Calculated properties

amorphous SiOₓ with x = 1.75 (modelled as Si40O70), reaction Si-Si + HBr → Si-Br + H-Si of one molecule with one Si-Si bond, at one 2.32 Å bond picked for a low transition state, with the attacked Si bonded to 3 O and 1 Si, and the leaving Si to 3 O and 1 Si at angles of 104°, 114° and 115° to the bond
functional: r2SCAN+rVV10
remark: the glass is a bond-switching model
zero-point correction to the energy of the molecule beside the bond before it reacts (relative to the free gas and the empty glass): 0.04 eV

amorphous In-Ga-Zn oxide (In:Ga:Zn = 2:3:1), O atom (bonded to 2 In and 1 Ga at 1.86 to 2.14 Å) (the 3rd highest in coupling of 3 such), defect-free, quenched sample 3
functional: HSE06 on r2SCAN geometries
remark: such values missed their lab check; a learned potential made the glass
quadrupole coupling C_Q of ¹⁷O: 3.77 MHz

substitutional fluorine impurity (F_O) in amorphous In-Ga-Zn-O of composition In:Ga:Zn = 5:1:6, on the site of a host O formerly bound to In (1.99 Å), In (2.19 Å), In (2.20 Å) and In (2.24 Å)
functional: r2SCAN meta-GGA
remark: a learned potential made the glass; not checked against measurements; one site in one model
Fermi level, counted upwards from the conduction band minimum, at which the ion takes two electrons and parts into a neutral O vacancy and a distant ion (charge +1): 0.32 eV

Ga₂O₃ in the amorphous state, O atom (bonded to 3 Ga; 2.96 Å from the defect) at an O vacancy with one H 3.0 Å away (charge -1; as H on metal; the missing O was bonded to 3 Ga; the metals nearest to the vacant site are Ga at 1.5 Å, Ga at 1.8 Å, Ga at 2.3 Å, Ga at 3.2 Å and Ga at 3.5 Å)
functional: r2SCAN meta-GGA
remark: not checked against measurements; a learned potential made the glass; metals trap two of the electrons; without the cell's charged background, about 0.2 eV higher per unit of positive charge; with the core hole its sign may differ
initial-state O 1s binding-energy shift (relative to its element's mean in the defect-free film): 0.02 eV
initial-state O 1s binding-energy shift (relative to the same atom without the defect): -0.32 eV

aqueous cleavage of the Si-Si bond of SiF3-SiH2PH2 (a cluster model of phosphorus-doped silicon) by F⁻, microsolvated by 3 extra waters, 1 mol/L etchant, associative route, not the most favorable path found
functional: ωB97M-V/SMD//B3LYP-D4
remark: this method missed its lab check; rough, as a constrained structure stands in for a saddle
Gibbs energy barrier at 25 °C (largest rise from the reactants or any minimum reached first): 71.1 kJ/mol

interstitial Cl near the interface of HfO2/SiO2 on Si(001) (model 2), 1.7 Å into the amorphous SiO2 from interface 4, the lower (001) face of Si against SiO2, bonded to 1 Si at charge +1, bonded to 1 Hf + 1 Si at charge -1
functional: HSE06 hybrid DFT
remark: one site in one model; its rebonding leaves an atom further out short of a bond; not converged with the cell's size; this method missed its lab check
transition level above valence band of Si (+1/0): 0.26 eV
transition level below conduction band of Si (+1/0): 0.86 eV
transition level above valence band of amorphous HfO2 (+1/0): 3.01 eV
transition level below conduction band of amorphous HfO2 (+1/0): 2.55 eV
transition level above valence band of amorphous SiO2 (+1/0): 3.95 eV
transition level below conduction band of amorphous SiO2 (+1/0): 3.53 eV

gas-phase ligand swap Zr(N(CH₃)₂)4 + SiH₂Cl₂ → Zr(N(CH₃)₂)3Cl + SiH₂ClN(CH₃)₂
functional: transition-state theory with Eckart tunneling on PW6B95-D3(BJ)//ωB97X-D3(BJ)
remark: not checked against measurements; overstated, as the saddle lies below the reactants
log10 of the rate constant in cm³ molecule⁻¹ s⁻¹ (100 °C, high-pressure limit): -10.9
log10 of the rate constant in cm³ molecule⁻¹ s⁻¹ (200 °C, high-pressure limit): -12.1
log10 of the rate constant in cm³ molecule⁻¹ s⁻¹ (300 °C, high-pressure limit): -12.8
log10 of the rate constant in cm³ molecule⁻¹ s⁻¹ (400 °C, high-pressure limit): -13.3

gas-phase ion-pair formation e⁻ + TaEtCl4 → TaEtCl3⁺ (rearranged) + Cl⁻ + e⁻
functional: CCSD(T)//ωB97X-D3(BJ)
remark: not checked against measurements
thermochemical threshold energy at 0 K: 7.01 eV

a shorted capacitor of polar (Pca21) Hf0.5Zr0.5O2 (001) between RuAl(110) electrodes, 10 cation planes thick, ordered alloy, CsCl-type RuAl strained to fit the film, abrupt single-domain model, polarization counted from cubic fluorite, at the interface that the polarization points toward
functional: r2SCAN+rVV10
remark: not checked against measurements; the film reconstructed here
areal density of contacts from the film's Zr to the electrode's Al: 6.3 per nm²
shortest length of contacts from the film's Zr to the electrode's Al: 2.79 Å
mean length of contacts from the film's Zr to the electrode's Al: 3.04 Å
areal density of contacts from the film's Hf to the electrode's Al: 6.3 per nm²
shortest length of contacts from the film's Hf to the electrode's Al: 2.81 Å
mean length of contacts from the film's Hf to the electrode's Al: 3.18 Å

wurtzite AlN (space group P6₃mc, #186), Sc–Ge complex (ScAl–GeAl), charge 0, spin 1/2, about C1 symmetry, nucleus: N with 2 Al at 1.84 to 1.86 Å, 1 Ge at 1.89 Å and 1 Sc at 2.08 Å, 1.89 Å from the atom with the most spin
functional: PBEsol on HSE06 geometries
remark: this charge is never the stable one
isotropic ¹⁴N hyperfine coupling a: 35.4 MHz
axial ¹⁴N hyperfine coupling b (A∥ = a + 2b): 4.67 MHz
net spin on the atom (in its Voronoi cell): 0.102 electrons

CHCHCH on the Al/Cu-terminated η2-CuAl(001) surface, with a the longest and b the shortest cell axis
functional: optB88-vdW//rev-vdW-DF2
remark: the same calculation in rev-vdW-DF2 missed its lab check
formation energy (against CH4(g) and H2(g)): 3.04 eV

the reaction W((CH3)3CN)* → W(CH3C(CH2)(CH3)N)* + H* on W(110)
functional: RPBE//rev-vdW-DF2
remark: a bond is so stretched that an adsorbate may be little more than its pieces; a ligand is bound by another atom than usual; the barrier may be too low, as DFT didn't follow the whole path
activation barrier from the adsorbed reactant: 0.72 eV

Ir_1 on Pt(100)
functional: transition-state theory on RPBE with r2SCAN+rVV10's prefactor
remark: the same calculation in r2SCAN+rVV10 missed its lab check on barriers; functionals disagree on its spin; the prefactor is assumed, and may be tenfold off; only a scale, as the barrier is under 3 kT
rate per path of exchange with a surface atom (400 °C): 1.8e+11 s⁻¹

β-ZrF₄(100) slab, reaction Zr* + 4 F* + 2 H2O(g) → Zr vacancy + ZrF2(OH)2(g) + 2 HF(g) at a top Zr atom (originally bonded to 6 F), 1.54 nm² surface cell
functional: r2SCAN+rVV10
remark: this method missed its lab check on which materials etch
overall reaction energy per atom removed: 4.55 eV

Ga-Zn-O in the amorphous phase (Ga:Zn at. ratio 1:5), O atom (neighbours Ga at 1.82 Å (which has 4 O), Zn at 1.93 Å (4 O), Zn at 1.96 Å (3 O); 2.5 Å from the defect) at an O vacancy (charge 0; the missing O was bonded to 1 Ga and 3 Zn; nearest metals Zn at 1.5 Å, Zn at 1.6 Å, Zn at 1.6 Å, Ga at 2.6 Å and Zn at 3.2 Å)
functional: r2SCAN with half a core hole
remark: such values missed their lab check; a learned potential made the glass
shift of the onset of the O K-edge absorption (relative to the same atom without the defect): -0.71 eV
shift of the centroid of the O K-edge absorption (relative to the same atom without the defect): -0.05 eV

non-crystalline silicon oxycarbide containing 9 atom % C but no H (simulation cell Si₄₂C₁₀O₆₄), reaction Si-O + H2S → Si-SH + H-O of one molecule with one Si-O bond, one representative Si–O–Si bridge (angle 131°, bond to be broken 1.67 Å), attacked Si linked to 3 O and 1 C, leaving O to 2 Si, molecule alongside but not yet reacted
functional: r2SCAN+rVV10
remark: the glass is a bond-switching model
distance from the attacked Si to the leaving O: 1.67 Å
distance from the attacked Si to the molecule's S: 7.96 Å
distance from the molecule's S to the transferred H: 1.35 Å
distance from the leaving O to the transferred H: 6.42 Å

uncovered (100) face of copper, O atom (in OH; bonded to H, and to 4 Cu of the surface) of the adsorbed product of the step H2O → OH* + H* (H2O dissociates at a bond to H), adsorbed at an areal density of 0.99/nm²
functional: PBEsol ΔSCF on r2SCAN+rVV10 geometries
remark: not checked against measurements; the product may have lower forms
core-level O 1s binding-energy shift (relative to O bonded to 2 H in gaseous H2O, after adding the adsorbate-free surface's work function): -3.71 eV

beta-Si₃N₄ (space group P6₃/m, #176), C–B complex (CN–BSi), N site with 3 Si ligands, mean bond length 1.73 Å, net spin moment 0 μB when the charge is 0 and 1 μB when it is -1
functional: HISS
remark: from an extrapolated curve; such barriers missed their lab check, and real ones can be far lower
classical capture barrier from the configuration-coordinate curves (electron capture at charge 0): 0.05 eV

reaction SiH3N(CH3)2* → N(CH3)2* + SiH3* on Ni-terminated δ-Ni2Si(100) (axes b < a < c) precovered with 3.8 N(CH3)2 per nm², surface cell area 1.05 nm²
functional: rev-vdW-DF2
remark: this method missed its lab check on clean surfaces' barriers; the surface itself rearranges; the layer rearranges into a higher form than its reference, and a lower one may exist; the barrier may be too high, as the path starts above the reactants' lowest state
activation barrier from the adsorbed reactant: 1.97 eV

clean (110) face of GaAs, reaction NH3(g) → NH2* + H* (dissociative adsorption; NH2 goes to the Ga atom and H to the As atom) at two bonded surface atoms (bare Ga and bare As), 1.35 nm² surface cell
functional: rev-vdW-DF2//r2SCAN+rVV10
remark: not checked against measurements
adsorption energy before reaction (negative if bound): -1.14 eV
reaction energy (from the separated reactants to the product): -0.03 eV

alpha-quartz GeO₂, vacancy-mediated C diffusion on the O sublattice, path: the lowest for long-range travel along one line, charge -2
functional: r2SCAN meta-GGA
remark: a rival form or path lies close; not checked against measurements
migration barrier at a hydrostatic volume change of -1.5%: 2.811 eV
migration barrier at a hydrostatic volume change of +1.5%: 2.722 eV
migration barrier at -2% biaxial strain in the (001) plane: 2.940 eV
migration barrier at +2% biaxial strain in the (001) plane: 2.611 eV
migration barrier at -1% strain under uniaxial stress along [100] in the most favourable orientation: 2.801 eV
migration barrier at +1% strain under uniaxial stress along [100] in the most favourable orientation: 2.694 eV

amorphous In-Ga-Zn oxide (In:Ga:Zn = 1:3:6), O atom (bonded to 1 Ga and 2 Zn; 3.01 Å from the defect) at an O vacancy (charge +2; the missing O was bonded to 1 Ga and 3 Zn; nearest metals Zn at 2.3 Å, Zn at 2.5 Å, Zn at 2.6 Å, Ga at 2.8 Å and Zn at 3.2 Å)
functional: LAK on r2SCAN geometries
remark: such values missed their lab check; a learned potential made the glass; includes a lasting rearrangement of the glass
quadrupole coupling C_Q of ¹⁷O: 4.05 MHz

beta-SiC, Au on the Si site (AuSi), 3C polytype, charge -2, spin 1/2, about Cs symmetry, nucleus: Si with 4 C at 1.82 to 1.90 Å, 1.82 Å from the atom with the most spin
functional: r2SCAN on HSE06 geometries
remark: the isotropic part lacks core polarization
isotropic ²⁹Si hyperfine coupling a: 15.3 MHz
axial ²⁹Si hyperfine coupling b (A∥ = a + 2b): 0.23 MHz

gaseous Mo(CO)3(PMe3), name: tricarbonyl(trimethylphosphine)molybdenum
functional: binary-encounter-Bethe (BEB) theory on G0W0 levels//ωB97X-D3(BJ)
remark: not checked against measurements
total electron-impact ionization cross section at 8 eV: 0.428 Å²
total electron-impact ionization cross section at 10 eV: 1.72 Å²
total electron-impact ionization cross section at 12 eV: 3.15 Å²
total electron-impact ionization cross section at 15 eV: 5.77 Å²
total electron-impact ionization cross section at 20 eV: 12.2 Å²
total electron-impact ionization cross section at 30 eV: 21.2 Å²

ferroelectric orthorhombic HfO₂, H–C complex (Hᵢ–C_O), charge 0, spin 1/2, on the O site with 3 Hf at a mean 2.10 Å, about C1 symmetry, nucleus: H with 1 C at 1.10 Å and 3 Hf at 2.41 to 2.55 Å, part of the defect, 1.1 Å from the atom with the most spin
functional: DD-PBE0 on HSE06 geometries
remark: this charge is never the stable one; the electron may be partly the host's own
isotropic ¹H hyperfine coupling a: -17.9 MHz
axial ¹H hyperfine coupling b (A∥ = a + 2b): -15.8 MHz
net spin on the atom (in its Voronoi cell): 0.059 electrons

reaction Sc(acac)3* → Sc(acac)2* + acac* on Al/Sc-terminated Al3Sc(111) precovered with 4.9 CH3 per nm², 2.03 nm² cell, acac: acetylacetonate
functional: harmonic transition-state theory on RPBE//rev-vdW-DF2
remark: DFT didn't follow the whole path; may be too fast, as any rise to the separated fragments isn't counted; the reactant is unbound in this method, so this means little
log10 of the forward rate constant in s⁻¹ (200 °C): 3.8
log10 of the forward rate constant in s⁻¹ (300 °C): 5.5
log10 of the forward rate constant in s⁻¹ (400 °C): 6.6

gaseous TiBr4, name: titanium tetrabromide
functional: G0W0@ωB97X-D3(BJ)//ωB97X-D3(BJ)
remark: not checked against measurements
binding energy of occupied level 1 (counted from the highest, with levels of like energy grouped): 10.8 eV
binding energy of occupied level 2 (counted from the highest, with levels of like energy grouped): 11.9 eV
binding energy of occupied level 3 (counted from the highest, with levels of like energy grouped): 12.1 eV
binding energy of occupied level 4 (counted from the highest, with levels of like energy grouped): 12.4 eV
binding energy of occupied level 5 (counted from the highest, with levels of like energy grouped): 13.2 eV
binding energy of occupied level 6 (counted from the highest, with levels of like energy grouped): 24.2 eV

aqueous cleavage of the Si-O bond of Si(OCH3)2(CH=CH2)-OCH3 by acid hydrolysis with H3O⁺, microsolvated by 3 extra waters, 1 mol/L etchant, associative route, not the most favorable path found
functional: DLPNO-CCSD(T)/CBS//B3LYP-D4 plus ωB97M-V/SMD solvation
remark: this method missed its lab check; probably too high, as the hydronium must stay beside the bond
Gibbs energy barrier at 25 °C (largest rise from the reactants or any minimum reached first): 80.9 kJ/mol

NbSi2 (space group P6222), H migration by the interstitial mechanism, at the highest saddle for diffusion along [001], H next to 2 Si and 1 Nb
functional: r2SCAN meta-GGA
Bader charge of H: -0.78 e
Bader volume of H: 4.8 Å³

sapphire (Al₂O₃), S on the O site (SO), charge +1, spin 1/2, about C2 symmetry, nucleus: Al with 5 O at 1.77 to 2.09 Å and 1 S at 2.28 Å, 2.28 Å from the atom with the most spin, mean of 2 alike
functional: r2SCAN on HSE06 geometries
remark: this charge is never the stable one; the isotropic part lacks core polarization
isotropic ²⁷Al hyperfine coupling a: 0.18 MHz
axial ²⁷Al hyperfine coupling b (A∥ = a + 2b): 2.53 MHz

silicon (100) surface in the 2×1 reconstruction with one fluorine atom bonded to each dimer atom, Ta atom (in C8H24N4Ta; bonded to 4 N, and to F of the surface) of reacted Ta(NMe2)5 (split into C8H24FN4Ta (with F from the slab, with no bond to the surface) and C2H6N (on Si)), adsorbed at an areal density of 0.85/nm²
functional: HSE06 ΔSCF on r2SCAN+rVV10 geometries
remark: not checked against measurements; other products may be lower; less sure for a transition metal in a compound
core-level Ta 4f7/2 binding-energy shift (relative to Ta bonded to 5 N in gaseous Ta(NMe2)5): 0.96 eV

TiHF₃ + H₂ → TiH₂F₂ + HF (gas-phase protonolysis)
functional: r2SCAN-D4//ωB97X-D3(BJ)
remark: the same calculation in ωB97M-V missed its lab check on transition metals' reaction enthalpies
reaction enthalpy at 298 K: 224.5 kJ/mol